{"compound": "Rh(CH2CCH2) adsorbed on RhSi(011) (MnP type, b < a < c setting) with Si termination", "method": "rev-vdW-DF2", "Rh–C bond distance in the adsorbate [angstrom]": 2.15}